DFT results

tetragonal silver mercury indium telluride (Ag3Hg2In3Te8) (P-4)
functional: r²SCAN+rVV10
volume per atom: 33.8 Å³/atom

trigonal silver tin telluride (AgSn2Te3) (P-3m1)
functional: Meep, on r²SCAN
wire-grid polarisation extinction ratio for 365 nm light: 31.4 dB
wire-grid transmittance T at λ = 365 nm: 74 %